Simulation summary

At the LAK on r2SCAN geometries level, an O atom (bonded to 2 In and 1 Ga; 2.70 Å from the defect) at interstitial H (charge +1; as a hydroxyl; nearest metals Zn at 2.3 Å, Zn at 2.4 Å, Zn at 2.5 Å, In at 2.5 Å and In at 2.7 Å) in amorphous InGaZnO4 (remark: such values missed their lab check; a learned potential made the glass) shows a NQCC C_Q for ¹⁷O of -4.00 MHz.